Simulation summary

CSi (space group P6$_3$mc, #186), Ni_Si at an a-type edge threading dislocation, 4H, Burgers vector b = 1/3⟨11-20⟩, dislocation line ∥ [0001], (1$\bar{1}$00) glide plane, most stable core found, one defect every 10.1 Å along the dislocation by HSE06 on r2SCAN geometries (remark: the same calculation in r2SCAN missed its lab check in Si; may not be converged with the cell's size; a better reconstructed core would probably bind less) -> E$_b$ to the dislocation (E$_b$ > 0 attractive), E$_F$ − E$_{VBM}$ = 0.97 eV 2.69 eV, E$_b$ to the dislocation (E$_b$ > 0 attractive), E$_F$ − E$_{VBM}$ = 1.89 eV 2.34 eV